First-principles data

With r2SCAN, we obtain for CuAl$_5$Se$_8$ (space group F$\bar{4}$3m) a formation energy of -0.91 eV atom⁻¹.
With PBE, we obtain for AgSn$_3$ (space group Pm$\bar{3}$m) (+1.5% [001]/[110] shear strain) a Fermi velocity averaged over the Fermi surface of 8.200 10⁵ m/s and a shearing stress of 0.237 GPa.
Calculations on MgZn$_5$STe$_5$ (space group P3m1) with r2SCAN yield a compression modulus of 49 GPa.
With PBE, we obtain for SrCaRuO4 (space group I4mm) a volume of 13.3 Å3/atom.
With MACE-MPA-0+D3(BJ) (machine-learned potential), we obtain for HgZnS2 (space group P63mc) a formation energy of -0.50 eV atom⁻¹.
With PBEsol, we obtain for SrPbCuO3 (space group Imm2) an a of 3.512 Å, a lattice parameter b of 3.933 Å, a c-axis lattice parameter of 12.64 Å, a crystal density of 7.731 g/cm³, an average nearest-neighbor distance of 2.130 Å and a shortest bond length from Sr to its first coordination sphere of 2.506 Å.
With PBE+D3(BJ), we obtain for TiSeTe (space group R3m) (in the MoSeTe lattice) an average nearest-neighbor distance of 2.594 Å and a mean bond length between the Ti site and its 6 nearest neighbours of 2.640 Å.
With rev-vdW-DF2, we obtain for ordered MoS$_{1.25}$Se$_{0.75}$ (space group P3m1) ((0001)-plane biaxial strain: +2%) a strain energy E$_s$ of 10.55 meV atom⁻¹ and an average of the two in-plane principal stresses (tension taken as positive) of 4.512 GPa.